Calculations on a Mn atom occupying a Si lattice site in PtHfSi (Pnma, No. 62) (sublattice concentration 1/8) with DFT-PBEsol (remark: doubtful) yield a total spin magnetic moment of the cell of 2.923 μB. With DFT-HSE06, we obtain for Bi$_3$PdZr$_2$ (P-4m2, No. 115) a DOS near E$_F$ (about ±0.4 eV) of 0.459 states/eV per atom. Calculations on the GaFe$_6$ (0001) surface (R-3m, No. 166) (d$_{slab}$ = 17.1 Å) with DFT-HSE06 yield a DOS near E$_F$ (about ±0.2 eV) of 0.373 states/eV per atom and a highest spin moment of any atom of 3.380 μB. Calculations on Ca$_2$RaSb$_2$ (P-3m1, No. 164) with N12 yield a frequency of the lowest Γ-point optical mode (negative values denote imaginary frequencies) of 58.03 cm⁻¹. Calculations on a neutral vacancy on the Pd sublattice (site 5 of 5) in Pd$_{12}$ScLa$_3$ (P4/mmm, No. 123) (32-atom simulation cell) with DFT-r2SCAN yield a DOS near E$_F$ (about ±0.4 eV) of 0.302 states/eV per atom. Calculations on the LaBa$_3$S$_4$ (110) surface (P2/c, No. 13) (d$_{slab}$ = 11.1 Å) with PET-MAD-S 1.6 (machine-learned potential) yield a surface energy of 0.6 J m⁻². Calculations on LaAuGaAl2 (Imm2) with DFT-r2SCAN yield an a-axis lattice constant of 4.350 Å, a b-axis length of 4.398 Å, a c lattice constant of 10.83 Å, a ρ of 7.370 g/cm^3, an avg. NN distance r$_{NN}$ of 2.681 Å and a shortest interatomic distance of 2.493 Å. Calculations on the Ni$_3$MnMg$_2$ (10-10) surface (P6$_3$/mmc, No. 194) (d$_{slab}$ = 8.4 Å) with DFT-PBEsol yield an E$_{vac}$ − E$_F$ of 4.0 eV. Calculations on Sn$_2$PbSSe$_2$ (I4/mmm, No. 139) with DFT (LDA) (remark: doubtful: it includes the strain energy of another functional's geometry) yield a formation enthalpy of -0.6 eV per atom. With DFT (LDA), we obtain for a nanosheet of ordered Sn$_{0.8}$Ge$_{0.2}$Se$_2$ (C2/m, No. 12) (layer number N = 1) a computed band gap E$_g$ of 0.4 eV. Calculations on a neutral vacancy on the Ba sublattice in Pd$_6$Ba$_2$SiP (R-3m, No. 166) (30-atom supercell, referenced to the pure elements) with DFT-PBEsol yield a formation energy of 3.6 eV. Calculations on a neutral S vacancy in RbAg2PS2Se2 (C2) (32-atom cell, from the pure elements) with DFT (LDA) (remark: doubtful: it includes the strain energy of another functional's geometry) yield a formation energy of 1.6 eV. With DFT-r2SCAN, we obtain for a Sr atom occupying a Ba lattice site in In$_2$YBa (P4/mmm, No. 123) (sublattice concentration 1/8) a DOS near E$_F$ (about ±0.4 eV) of 0.601 states/eV per atom. With DFT-r2SCAN, we obtain for neutral antisite Zr on the Ti sublattice (site 2 of 2) in ordered Zr$_{0.5}$Ti$_{0.5}$N (P-3m1, No. 164) (48-atom simulation cell) a DOS near E$_F$ (about ±0.4 eV) of 0.360 states/eV per atom. With DFT-r2SCAN, we obtain for the In$_4$Cu$_5$Ni$_3$ (10-10) surface (P-3m1, No. 164) (d$_{slab}$ = 11.1 Å) an avg. NN distance r$_{NN}$ of 2.544 Å, a geometric slab thickness excluding atomic radii of 10.51 Å and a shortest interatomic distance of 2.490 Å. Calculations on a neutral Ir vacancy in ScZrIrAg (F-43m) (32-atom cell, from the pure elements) with DFT-HSE06 (remark: doubtful: it includes the strain energy of another functional's geometry) yield a formation energy of 3.4 eV. Calculations on the neutral Np self-interstitial in NpAs$_2$ (P4/nmm, No. 129) (24-atom simulation cell) with DFT-PBEsol yield a max. displacement of host atoms of 0.298 Å. Calculations on Sn$_4$AuSb$_3$ (Pmn2$_1$, No. 31) with DFT-r2SCAN yield a formation enthalpy of 0.0 eV per atom. With DFT-PBEsol, we obtain for a Bi atom occupying a Ge lattice site (site 1 of 3) in ordered Sn$_{0.4}$Ge$_{0.3}$Si$_{0.3}$ (Cm, No. 8) (sublattice concentration 1/9) a DOS near E$_F$ (about ±0.4 eV) of 0.206 states/eV per atom. Calculations on the (010) surface of La2CoPtO6 (P21/c) (8.7 Å film) with optB88-vdW yield a magnetic moment of 0.4 μB per atom. Calculations on Li$_3$Na$_2$SbO$_5$ (Cm, No. 8) with AM05 (remark: doubtful: it includes the strain energy of another functional's geometry) yield an energy relative to the composition-weighted average of Li$_5$SbO$_5$ and Na$_5$SbO$_5$ in their C2/m forms of 49.07 meV atom⁻¹. With HSE12s, we obtain for the Mo$_8$NbTa$_2$ (001) surface (C2/m, No. 12) (d$_{slab}$ = 13.7 Å) an E$_{vac}$ − E$_F$ of 3.7 eV. With DFT-HSE06, we obtain for Pd$_4$Ge (Cmmm, No. 65) a computed band gap E$_g$ of 0.0 eV. With BEEF-vdW, we obtain for PtRh$_3$Ir$_3$ (R-3, No. 148) (remark: doubtful: it includes the strain energy of another functional's geometry) a formation enthalpy of 0.0 eV per atom.